compound	system	functional	remark	result
bare Al(111) slab	C atom (in C5H7O2; bonded to O and 2 C; one of 2 alike) of the adsorbed product of the step Cu(acac)2 → Cu(acac)* + acac*, surface coverage 0.91 nm⁻²	r2SCAN+rVV10	the product may have lower forms	bond length C-O 1.28 Å; shortest bond length C-C 1.40 Å; longest bond length C-C 1.49 Å; height above the adsorbate-free surface's top heavy atom 3.2 Å
aminated m-HfO2(001) (3.8 μ-NH2 nm⁻², 3.8 μ-OH nm⁻²)	C atom (in C6O6W; bonded to O and W, and to N of the surface) of reacted W(CO)6 (turned into C6H2NO6W (with NH2 from the slab, on Hf)), surface coverage 0.95 nm⁻²	r2SCAN+rVV10	the surface is metastable, as it has a lower form; other products may be lower	bond length C-O 1.31 Å; bond length C-W 2.25 Å; bond length C-N (to the surface) 1.33 Å; height above the adsorbate-free surface's top heavy atom 1.2 Å
α-cristobalite SiO2(101) surface with 4.9 single silanol groups per nm²	C atom (in a molecule with no bond to the surface; bonded to O and Ru; one of 2 alike) of intact adsorbed RuCpEt(CO)2, surface coverage 0.61 nm⁻²	r2SCAN+rVV10	-	bond length C-O 1.15 Å; bond length C-Ru 1.85 Å; height above the adsorbate-free surface's top heavy atom 2.7 Å
bare Cu(111) slab	C atom (bonded to O and Ru, and to Cu of the surface; one of 2 alike) of intact adsorbed RuCpEt(CO)2, surface coverage 1.14 nm⁻²	r2SCAN+rVV10	-	bond length C-O 1.18 Å; bond length C-Ru 1.97 Å; bond length C-Cu (to the surface) 2.00 Å; height above the adsorbate-free surface's top heavy atom 2.1 Å
hydroxylated hexagonal La2O3(0001) (10.0 OH/nm²)	C atom (in C2H3O2; bonded to 2 O and C) of reacted acetic acid (split into C2H3O2 (on La) and H (on O)), surface coverage 0.83 nm⁻²	r2SCAN+rVV10	one of several forms of this termination; the surface is metastable, as it has a lower form; other products may be lower	bond length C-O 1.26 Å; bond length C-C 1.51 Å; height above the adsorbate-free surface's top heavy atom 1.3 Å